Simulation summary

Compound	System	Method	Remark	Lower limit of log10 of the uptake rate on Cu(111) over that on HfO2 (150 °C)	Lower limit of log10 of the uptake rate on Cu(111) over that on HfO2 (250 °C)	Upper limit of log10 of the uptake rate on Cu(111) over that on HfO2 (150 °C)	Upper limit of log10 of the uptake rate on Cu(111) over that on HfO2 (250 °C)
bare Cu(111) versus amorphous HfO2 with 6.7 OH per nm²	initial uptake of methoxo(methyl)bis(methylcyclopentadienyl)hafnium after the inhibitor (dimethylamino)trimethylsilane (100 Pa; a full layer wherever it stays), precursor at 10 Pa	transition-state theory on optB88-vdW//r2SCAN+rVV10 (no better than guessing on published processes)	r2SCAN+rVV10 missed its lab check on sticking probabilities; first steps on ideal surfaces, not a film's selectivity; one patch of a glass that a learned potential made; the limits are for a further step that takes 1 s or no time; this approach missed its lab check on selectivity; uptake on Cu(111) may be too high; uptake on HfO2 is rough	12.6	10.3	20.8	16.9